1. HfSnS3Se (P3m1), -1.2% uniaxial strain along [1-100]: rev-vdW-DF2 unit-cell parameter a 3.654 Å, c-axis length 11.94 Å, mass per unit volume 5.639 g/cc, mean nearest-neighbour distance 2.578 Å, d_min(S–first shell) 2.538 Å, longest S bond length in the first coordination shell 2.594 Å